HSE06 on r2SCAN geometries run on a-InGaZnO₄, O atom (bonded to 2 In and 2 Zn; 3.13 Å from the defect) at an O vacancy holding one H (charge +1; as H on metal; the missing O was bonded to 2 In and 2 Zn; nearest metals Zn at 1.9 Å, In at 2.0 Å, In at 2.4 Å, Zn at 2.5 Å and Zn at 3.8 Å) (remark: such values missed their lab check; a learned potential made the glass) finished: ¹⁷O quadrupole coupling constant (C_Q) = -3.35 MHz